DFT results

When V_Si near the polar-face nitrided SiO2–4H-SiC interface (1.3 Å into the 4H-SiC from interface 2, the C face, (000-1), of 4H-SiC against nitrided SiO2, at a site bonded to 2 C + 2 N, Fermi level at the VBM of 4H-SiC, against Si) is calculated with r2SCAN (remark: one site in one model; includes a wider rearrangement of the stack; not checked against measurements), the formation energy (charge 0) is 4.61 eV, the formation energy (charge -1) is 6.36 eV and the formation energy (charge -2) is 8.96 eV.

When CH3N* on Al/Cu-terminated θ-CuAl2(101) is calculated with rev-vdW-DF2 (remark: this method missed its lab check), the formation energy (against CH4(g), NH3(g) and H2(g)) is 0.24 eV.

When SiH2Cl* on Si-terminated tetragonal WSi2(112) with O* preadsorbed at 12.9 nm⁻² (surface cell area 1.24 nm²) is calculated with RPBE//rev-vdW-DF2 (remark: the same calculation in rev-vdW-DF2 missed its lab check on clean surfaces; the surface itself rearranges; may include a further rebuilding of the surface), the formation energy (against SiH4(g), HCl(g) and H2(g)) is -0.17 eV and the change in adsorption energy from the clean surface (positive if weaker) is 1.03 eV.

We ran r²SCAN+rVV10//rev-vdW-DF2 on CH3CH2CH2CH* on Al/Cu-terminated η2-CuAl(001), Miller indices in the b < c < a setting (remark: the same calculation in rev-vdW-DF2 missed its lab check) and found that its formation energy (against CH4(g) and H2(g)) is 2.97 eV.

When interstitial O near the interface of SiO2 on Si0.75Ge0.25(110) strained to Si (8.7 Å into the Si0.75Ge0.25 from interface 1, bonded to 2 Si at charge 0, Fermi level at the VBM of Si0.75Ge0.25, against O2 molecules) is calculated with HSE06 (remark: one site in one model; not checked against measurements), the formation energy (charge 0) is -2.36 eV.

When HfCp(NH)Cl3 adsorbed on Hf/N-terminated HfN(100) is calculated with rev-vdW-DF2 (remark: this method missed its lab check), the formation energy (against Hf(s), CH4(g), HCl(g), NH3(g) and H2(g)) is -4.59 eV.

We ran optB88-vdW//rev-vdW-DF2 on SiH2CH3 adsorbed on F-precovered (17.7 nm⁻²) Si-terminated Mo3Si(110) (surface cell area 1.35 nm²) (remark: the same calculation in rev-vdW-DF2 missed its lab check on clean surfaces; the surface itself rearranges; the layer rearranges into a higher form than its reference, and a lower one may exist; an adsorbed state may be short-lived) and found that its formation energy (against CH4(g), SiH4(g) and H2(g)) is 1.22 eV and its change in adsorption energy from the clean surface (positive if weaker) is 2.11 eV.

When interstitial H near the interface of SiO2 on relaxed Si0.25Ge0.75(001) (5.7 Å into the amorphous SiO2 from interface 2, bonded to 1 O at charge +1, bonded to 1 Si at charge -1, Fermi level at the VBM of Si0.25Ge0.75, against H2 molecules) is calculated with HISS (remark: one site in one model; not checked against measurements), the formation energy (charge +1) is 1.43 eV and the formation energy (charge 0) is 2.36 eV.